{"compound": "CoTi intermetallic", "space_group": "Pm-3m", "method": "PBEsol", "volume [Å³/atom]": 12.7}
{"compound": "lead titanium hafnium oxide (PbTi2HfO6)", "space_group": "R32", "method": "SevenNet-0 (machine-learned potential)", "formation energy [eV/atom]": -2.55}
{"compound": "manganese iron oxide (Mn6FeO8)", "space_group": "C2/m", "method": "PBE+U", "lattice constant a [Å]": 9.568, "lattice constant b [Å]": 9.423, "lattice constant c [Å]": 6.790, "β of the conventional cell [°]": 134.4}
{"compound": "GeSi3O8", "space_group": "Pmmm", "system": "+2.4% biaxial strain in the (001) plane, other dimensions held", "method": "HSE06@PBE", "calculated smallest direct gap [eV]": 5.223}